Task: estimate the HSE result for Ag2SrGeS4 (space group Pmn2_1, #31) (+3% biaxial strain in the (100) plane, other dimensions held).
Answer: mean distance to the nearest neighbour 2.414 Å, shortest distance from S to its first shell of neighbours 2.221 Å and longest distance from S to its first shell of neighbours 2.614 Å

Q: What does r²SCAN give for ZrAgGe2 (space group P4/nmm) (on the lattice of ZrCuGe2)?
A: The mean distance to the nearest neighbour is 2.696 Å and the mean distance from the Ag site to its 8 nearest neighbours is 2.680 Å.

Task: estimate the r²SCAN result for Y4Si5Ge3 (space group C2, #5) (on the lattice of Y4Sn3Si5).
Answer: mean distance to the nearest neighbour 2.673 Å and mean distance from the Ge site to its 3 nearest neighbours 2.663 Å

Task: estimate the r²SCAN result for SrAu3Pb (space group P4/nmm) (on the lattice of SrAu3Ge).
Answer: mean distance to the nearest neighbour 2.771 Å and mean distance from the Pb site to its 5 nearest neighbours 2.662 Å

Task: estimate the r2SCAN+D3(BJ) result for C4H10N2S4 (space group P2_1/c, #14) (+4.5% shear strain between [010] and [001]).
Answer: mean distance to the nearest neighbour 1.218 Å, shortest distance from C to its first shell of neighbours 1.086 Å and longest distance from C to its first shell of neighbours 1.460 Å

Q: What does r²SCAN give for Mg4ZnS5 (space group R-3m) (on the lattice of Mg4ZnSe5)?
A: The mean distance to the nearest neighbour is 2.712 Å and the mean distance from the S site to its 6 nearest neighbours is 2.718 Å.

Task: estimate the r²SCAN result for Zn3Hg4Se2Te5 (space group R3m, #160) (+3% shear strain between [1-100] and [0001]).
Answer: mean distance to the nearest neighbour 2.657 Å, shortest distance from Hg to its first shell of neighbours 2.650 Å and longest distance from Hg to its first shell of neighbours 2.834 Å

Task: estimate the GGA-PBEsol result for CsH3Cd2S2O10 (space group C2/m, #12) (on the lattice of CsH3Cu2S2O10).
Answer: mean distance to the nearest neighbour 1.503 Å and mean distance from the Cd site to its 4 nearest neighbours 2.192 Å

Task: estimate the HSE result for SnAg2SSe2 (space group Cmc2_1, #36) (+2.25% shear strain between [010] and [100]).
Answer: mean distance to the nearest neighbour 2.525 Å, shortest distance from Ag to its first shell of neighbours 2.604 Å and longest distance from Ag to its first shell of neighbours 2.721 Å

Task: estimate the HSE06+D3 result for C4H12F4O2Se2Sn2 (space group P-1, #2) (+2.4% uniaxial strain along [100], other dimensions held).
Answer: mean distance to the nearest neighbour 1.408 Å, shortest distance from O to its first shell of neighbours 1.713 Å and longest distance from O to its first shell of neighbours 1.713 Å

Task: estimate the HSE result for Mg4HgS5 (space group I-4, #82) (+4.5% uniaxial strain along [110], other dimensions held).
Answer: mean distance to the nearest neighbour 2.488 Å, shortest distance from Hg to its first shell of neighbours 2.596 Å and longest distance from Hg to its first shell of neighbours 2.607 Å

Q: What does r²SCAN give for Pd2TiZr2Si3 (space group Cmc2_1, #36) (on the lattice of Zr2TiCo2Si3)?
A: The mean distance to the nearest neighbour is 2.424 Å and the mean distance from the Pd site to its 4 nearest neighbours is 2.375 Å.

Task: estimate the GGA-PBEsol result for Co2Sb3 (space group R-3c, #167) (on the lattice of Mo2Sb3).
Answer: mean distance to the nearest neighbour 2.568 Å and mean distance from the Co site to its 6 nearest neighbours 2.649 Å

Q: What does GGA-PBEsol give for Ir8Fe3 (space group C2/m, #12) (+1.12% shear strain between [001] and [010])?
A: The mean distance to the nearest neighbour is 2.634 Å, the shortest distance from Fe to its first shell of neighbours is 2.616 Å and the longest distance from Fe to its first shell of neighbours is 2.682 Å.

Task: estimate the r²SCAN result for ZnCdCs4Ge2 (space group C2/m, #12) (+3% biaxial strain in the (001) plane, other dimensions held).
Answer: mean distance to the nearest neighbour 3.201 Å, shortest distance from Ge to its first shell of neighbours 2.428 Å and longest distance from Ge to its first shell of neighbours 2.604 Å

Q: What does r²SCAN give for V2Zr2C3 (space group R3m, #160) (on the lattice of Ta2V2C3)?
A: The mean distance to the nearest neighbour is 2.081 Å and the mean distance from the Zr site to its first shell of neighbours is 2.252 Å.

Task: estimate the GGA-PBEsol result for α-cristobalite GeO2 (space group P4_12_12, #92) (-2.4% uniaxial strain along [110], other dimensions held).
Answer: mean distance to the nearest neighbour 1.755 Å, shortest distance from O to its first shell of neighbours 1.754 Å and longest distance from O to its first shell of neighbours 1.758 Å

Q: What does r²SCAN give for In3Al3P2N3Sb (space group Pmm2, #25) (+1% biaxial strain in the (100) plane, other dimensions held)?
A: The mean distance to the nearest neighbour is 2.163 Å, the shortest distance from Sb to its first shell of neighbours is 2.579 Å and the longest distance from Sb to its first shell of neighbours is 2.725 Å.

Task: estimate the r²SCAN result for Zr2C (space group P-3m1, #164) (on the lattice of Ti2C).
Answer: mean distance to the nearest neighbour 2.180 Å and mean distance from the Zr site to its 3 nearest neighbours 2.180 Å

Task: estimate the GGA-PBEsol result for VAlO3 (space group C2/m, #12) (spins 120° spiral).
Answer: mean distance to the nearest neighbour 1.875 Å

Q: What does GGA-PBEsol give for Ni5CoFe (space group Imm2, #44) (on the lattice of FeNi5Pt)?
A: The mean distance to the nearest neighbour is 2.495 Å and the mean distance from the Co site to its 12 nearest neighbours is 2.520 Å.

Task: estimate the r2SCAN+rVV10 result for InWOCl4 (space group C2/m, #12) (on the lattice of WInOBr4).
Answer: mean distance to the nearest neighbour 2.361 Å and mean distance from the Cl site to its first shell of neighbours 2.370 Å

Task: estimate the r²SCAN result for AlInPSb (space group Pm) (on the lattice of AlGaPSb).
Answer: mean distance to the nearest neighbour 2.422 Å and mean distance from the In site to its 4 nearest neighbours 2.601 Å

Q: What does r²SCAN give for GaRuPdHf (space group F-43m, #216) (on the lattice of HfPdNiGa)?
A: The mean distance to the nearest neighbour is 2.692 Å and the mean distance from the Ru site to its 8 nearest neighbours is 2.692 Å.

Q: What does HSE give for Ir2SbAsS2 (space group P2_1, #4) (+2.25% shear strain between [100] and [010])?
A: The mean distance to the nearest neighbour is 2.386 Å, the shortest distance from Ir to its first shell of neighbours is 2.383 Å and the longest distance from Ir to its first shell of neighbours is 2.557 Å.

Task: estimate the r²SCAN result for W2Nb (space group Fd-3m, #227) (on the lattice of ZrW2).
Answer: mean distance to the nearest neighbour 2.855 Å and mean distance from the Nb site to its 16 nearest neighbours 3.201 Å

Task: estimate the r2SCAN+rVV10 result for GeSn2Zn3O6 (space group P4mm) (on the lattice of CdSn2Zn3O6).
Answer: mean distance to the nearest neighbour 2.064 Å and mean distance from the Ge site to its 4 nearest neighbours 2.144 Å

Task: estimate the r²SCAN result for Ni3C (space group P6_322, #182) (+2.25% biaxial strain in the (10-10) plane, other dimensions held).
Answer: mean distance to the nearest neighbour 1.889 Å, shortest distance from C to its first shell of neighbours 1.889 Å and longest distance from C to its first shell of neighbours 1.899 Å

Task: estimate the r²SCAN result for In4SbSe3 (space group I4/mmm, #139) (+1% biaxial strain in the (001) plane, other dimensions held).
Answer: mean distance to the nearest neighbour 2.930 Å, shortest distance from Se to its first shell of neighbours 2.892 Å and longest distance from Se to its first shell of neighbours 2.993 Å

Task: estimate the HSE result for AlN (space group F-43m, #216) (+1.5% shear strain between [110] and [001]).
Answer: mean distance to the nearest neighbour 1.884 Å, shortest distance from N to its first shell of neighbours 1.884 Å and longest distance from N to its first shell of neighbours 1.896 Å

Q: What does GGA-PBEsol give for FeCr3S4 (space group I-42m, #121) (on the lattice of Cu3FeS4) (remark: doubtful)?
A: The mean distance to the nearest neighbour is 2.177 Å and the mean distance from the Cr site to its 4 nearest neighbours is 2.244 Å.

Q: What does r²SCAN give for Mn7S2Te5 (space group R3m, #160) (on the lattice of Zn7S2Te5)?
A: The mean distance to the nearest neighbour is 2.523 Å and the mean distance from the Mn site to its 4 nearest neighbours is 2.577 Å.